First-principles data

PBE0+SOC gives LuSc3S4F4 in #107 a polycrystalline shear modulus in the Voigt-Reuss-Hill approximation of 57.84 GPa, a Hill Young's modulus EH of 150.3 GPa, a highest phonon frequency at q = 0 for the cell used in the calculation of 431.2 cm-1, a ScSF–LuSF mixing energy (P4/nmm endmembers as reference) of 11.91 meV atom⁻¹, a Poisson's ratio (Voigt–Reuss–Hill average) of 0.300 and an aggregate compressional wave velocity VP of 6.336 km s⁻¹.